First-principles data

Calculations on PF<sub>3</sub>-precovered Ir(111) (2.9 PF<sub>3</sub> per nm²) with adsorbed CH<sub>3</sub>CHOH (supercell area of 1.03 nm²) with r2SCAN+rVV10//rev-vdW-DF2 (remark: the same calculation in rev-vdW-DF2 missed its lab check on clean surfaces) yield an E<sub>form</sub> (ref. CH<sub>4</sub>(g), H<sub>2</sub>O(g), H<sub>2</sub>(g)) of 1.07 eV and an adsorption energy difference from the bare surface (positive if weaker) of -0.04 eV.